{"compound": "calcium pyrovanadate (Ca2V2O7)", "space_group": "C2/m", "method": "r2SCAN meta-GGA", "remark": "doubtful", "hole mass (harmonic mean over directions) [m_e]": 3.784}
{"compound": "Cs2PbZn2Te4", "space_group": "C2/m", "method": "TASK", "hole mass (harmonic mean over directions) [m_e]": 0.905}
{"compound": "Ca2ZnO3", "space_group": "Cc", "method": "r2SCAN meta-GGA", "remark": "doubtful", "hole mass (harmonic mean over directions) [m_e]": 3.511}
{"compound": "Pb2AlTaO6", "space_group": "Fm-3m", "method": "HLE17", "hole mass (harmonic mean over directions) [m_e]": 0.560}
{"compound": "Ga2Al2As3Sb", "space_group": "Cmm2", "method": "r2SCAN meta-GGA", "hole mass (harmonic mean over directions) [m_e]": 0.170, "shear modulus (Hill average) [GPa]": 41.76, "Young's modulus (Hill average) [GPa]": 104.0, "Poisson's ratio (Hill average)": 0.245, "Vickers hardness (empirical estimate) [GPa]": 6.306}
{"compound": "CaBePH", "space_group": "P3m1", "method": "r2SCAN meta-GGA", "hole mass (harmonic mean over directions) [m_e]": 0.447}
{"compound": "Y4Al3GaO12", "space_group": "P-1", "method": "DFT-LDA", "hole mass (harmonic mean over directions) [m_e]": 1.099}
{"compound": "ordered Cs1.5Li1.5As", "space_group": "R-3m", "method": "WC", "remark": "doubtful", "hole mass (harmonic mean over directions) [m_e]": 1.625}